With r²SCAN on HSE06 geometries, we obtain for a vacancy of N next to interstitial H in β-Si3N4 [P63/m] (charge -3, spin 1/2, on the N site with 3 Si at a mean 1.74 Å, about Cs symmetry, nucleus: N with 3 Si at 1.71 to 1.83 Å, 3.63 Å from the atom with the most spin, mean of 2 alike) (remark: in a test radical the isotropic part was over 25% off the all-electron value) an isotropic ¹⁴N hyperfine coupling a of 35.1 MHz and an axial ¹⁴N hyperfine coupling b (A∥ = a + 2b) of 1.33 MHz.
With HSE06, we obtain for the point defect Sb_N in gallium nitride (GaN) (charge +1, spin 1/2, about C1 symmetry, nucleus: N with 4 Ga at 1.91 to 1.98 Å, 3.26 Å from the atom with the most spin) an isotropic ¹⁴N hyperfine coupling a of 11.1 MHz, an axial ¹⁴N hyperfine coupling b (A∥ = a + 2b) of 4.65 MHz, a quadrupole coupling eQVzz/h of ¹⁴N of 0.54 MHz, a field-gradient asymmetry η of 0.40, a net spin on the atom (in its Voronoi cell) of 0.088 electrons and a net s spin on the atom (in its PAW sphere) of 0.005 electrons.
With PBEsol on HSE06 geometries, we obtain for N on O's site next to a vacancy of O in Si2N2O [Cmc21] (charge +2, spin 1/2, about Cs symmetry, nucleus: N with 3 Si at 1.71 to 1.73 Å, 2.67 Å from the atom with the most spin, mean of 2 alike) an isotropic ¹⁴N hyperfine coupling a of 7.72 MHz, an axial ¹⁴N hyperfine coupling b (A∥ = a + 2b) of 4.16 MHz, a quadrupole coupling eQVzz/h of ¹⁴N of -1.58 MHz and a net spin on the atom (in its Voronoi cell) of 0.079 electrons.
Calculations on P on Al's site in wurtzite AlN [P63mc] (charge -1, spin 1/2, about Cs symmetry, nucleus: N with 4 Al at 1.88 to 1.91 Å, 3.29 Å from the atom with the most spin, mean of 2 alike) with r²SCAN on HSE06 geometries (remark: this charge is never the stable one; in a test radical the isotropic part was over 25% off the all-electron value) yield an isotropic ¹⁴N hyperfine coupling a of 4.66 MHz and an axial ¹⁴N hyperfine coupling b (A∥ = a + 2b) of 0.72 MHz.